First-principles data

Formula  Space group  System  Functional  Remark  Formation enthalpy [eV]  expt.
AgAl  Pm  neutral Ag vacancy (site 4 of 4), 32-atom cell, Ag-rich  DFT-r2SCAN  -  0.48  -
Mo$_{2}$Hf$_{2}$C$_{3}$  R3m, no. 160  neutral C-site vacancy (site 1 of 3), 28-atom supercell, referenced to the pure elements  DFT-PBEsol  -  2.01  -
Mo$_{3}$WSe$_{5}$Te$_{3}$  P3m1, no. 156  neutral antisite Se on the Te sublattice (site 1 of 3), 36-atom supercell, referenced to the pure elements  vdW-DF-C09  doubtful: it includes the strain energy of another functional's geometry  -0.88  -
Li3VO4  Pmn21  neutral Cu interstitial, 32-atom cell, from the pure elements  DFT-PBE  doubtful: it includes the strain energy of another functional's geometry  3.47  -
Nb$_{3}$Ta$_{2}$ZrN$_{6}$  Cm, no. 8  neutral antisite Zr on the Ta sublattice (site 1 of 2), 36-atom supercell, referenced to the pure elements  PET-MAD-S 1.6 (machine-learned potential)  -  -1.32  -
CdPbSSe  R3m, no. 160  neutral Pb-site vacancy, 28-atom supercell, referenced to the pure elements  rVV10  -  2.27  -
Pt$_{2}$MoSi$_{3}$  Pmc2$_{1}$, no. 26  neutral Pt-site vacancy (5-fold site), 24-atom supercell, referenced to the pure elements  optB88-vdW  doubtful: it includes the strain energy of another functional's geometry  2.06  -
In3GaAlAs5  Cm  neutral antisite indium on the arsenic sublattice (next to 3 Al and 1 In), 30-atom supercell, referenced to the pure elements  DFT-PBEsol  doubtful  2.53  -
ordered AlP$_{0.8}$As$_{0.2}$  R3m, no. 160  neutral antisite P on the Al sublattice (site 2 of 5), 70-atom supercell, referenced to the pure elements  r²SCAN+rVV10  doubtful: it includes the strain energy of another functional's geometry  3.18  -
germanium-I  -  neutral lattice vacancy, 32-atom supercell, referenced to the pure elements  DFT-PBE  doubtful: it includes the strain energy of another functional's geometry  2.01  Ge (Fd-3m): vacancy formation energy 2.01 eV (from quenched-in thermal acceptors, quenching and annealing)
galena (lead sulphide)  -  neutral Pb-site vacancy, S-rich case, periodic cell with 32 atoms  MACE-MPA-0 (machine-learned potential)  -  0.78  -
Ge$_{7}$C  P$\bar{4}$3m, no. 215  neutral C-site vacancy, C-rich case, periodic cell with 32 atoms  PBE+D3(BJ)  doubtful: it includes the strain energy of another functional's geometry  -0.63  -
MoW$_{2}$NbS$_{8}$  Pmm2, no. 25  neutral antisite S on the W sublattice (site 1 of 2), 24-atom supercell, referenced to the pure elements  PBE+D3(BJ)  -  4.58  -
NbTaHfC$_{3}$  P3m1, no. 156  neutral Ta-site vacancy, 24-atom supercell, referenced to the pure elements  DFT (LDA)  doubtful: it includes the strain energy of another functional's geometry  6.71  -
hexagonal CsMgCl3  P63/mmc  neutral Cs interstitial, 30-atom cell, from the pure elements  DFT-PBE  -  2.53  -
AlB2-type manganese diboride  -  neutral antisite Mn on the B sublattice, B-rich case, periodic cell with 24 atoms  DFT-PBE  -  4.47  -
Al$_{2}$Ga$_{3}$InP$_{6}$  P1, no. 1  neutral P self-interstitial, 24-atom supercell, referenced to the pure elements  PBEsol+D3  doubtful: it includes the strain energy of another functional's geometry  2.77  -
Ta2W2MoN5  P3m1  neutral Ta vacancy (site 1 of 2), 40-atom cell, from the pure elements  PET-MAD-S 1.6 (machine-learned potential)  -  -0.46  -
diamond cubic silicon  -  neutral Si self-interstitial, 32-atom supercell, referenced to the pure elements  SCC-DFTB (tight binding)  -  6.74  -
ordered MoS$_{1.5}$Se$_{0.5}$  P$\bar{3}$m1, no. 164  neutral Mo self-interstitial, 36-atom supercell, referenced to the pure elements  PBE+D3(BJ)  -  3.16  -
Ti2MoWH2  Cm  neutral boron at an interstitial site, 24-atom supercell, referenced to the pure elements  DFT-PBEsol  -  0.55  -
scandium(III) chloride  R$\bar{3}$, no. 148  neutral Sc-site vacancy, in-plane strain: +1.5% biaxial, plane: (0001), cell size: 32 atoms, μ_Cl at the Cl-rich limit  optB86b-vdW  doubtful: it includes the strain energy of another functional's geometry  2.16  -
neodymium monosulfide  Fm$\bar{3}$m, no. 225  neutral S-site vacancy, S-rich case, periodic cell with 32 atoms  DFT-PBEsol  -  5.11  -
germanium monosulfide  R3m, no. 160  neutral Ge-site vacancy, S-rich case, periodic cell with 32 atoms  optB88-vdW  doubtful: it includes the strain energy of another functional's geometry  -0.21  -
PtTe  R$\bar{3}$m, no. 166  neutral Te self-interstitial, Pt-rich case, periodic cell with 28 atoms  MACE-MPA-0 (machine-learned potential)  doubtful: it includes the strain energy of another functional's geometry  2.48  -
MgZnSiO4  Imma  neutral Zn vacancy, 28-atom cell, from the pure elements  AM05  doubtful: it includes the strain energy of another functional's geometry  4.68  -
B20 ruthenium monosilicide  -  neutral Ru-site vacancy, Si-rich case, periodic cell with 32 atoms  LAK  doubtful: it includes the strain energy of another functional's geometry  0.50  -
θ-aluminium oxide  -  neutral O self-interstitial, O-rich case, periodic cell with 30 atoms  DFT-PBEsol  -  2.03  -
Rb2Hf2O5  P4/mmm  neutral Rb vacancy (8-fold site), 36-atom cell, from the pure elements  DFT-PBE  -  3.21  -
Ga$_{2}$NAs  P$\bar{4}$m2, no. 115  neutral As-site vacancy, 32-atom supercell, referenced to the pure elements  PBEsol+D3(BJ)  doubtful: it includes the strain energy of another functional's geometry  -0.19  -
tin carbide  P6$_{3}$mc, no. 186  neutral C-site vacancy (site 2 of 2), in-plane strain: +0.8% biaxial, plane: (0001), cell size: 32 atoms, μ_C at the C-rich limit  PET-OMat-S (machine-learned potential)  -  0.19  -
211 MAX phase vanadium aluminum carbide  -  neutral Al-site vacancy, 32-atom supercell, referenced to the pure elements  DFT-PBEsol  doubtful  3.14  -